DFT results

At the DD-PBE0 on HSE06 geometries level, N on O's site next to N on O's site in α-quartz GeO2 in P3121 (charge -1, spin 1/2, about C1 symmetry, nucleus: Ge with 3 O at 1.74 to 1.76 Å and 1 N at 1.81 Å, 1.81 Å from the atom with the most spin) (remark: this charge is never the stable one) shows a ⁷³Ge quadrupolar coupling constant of 25.5 MHz and a Voronoi spin population of the atom of 0.000 electrons.